Simulation summary

Calculations on the (1 0 1) facet of Fe2PdCu (#99) with r2SCAN yield a surface energy of 1.95 J/m².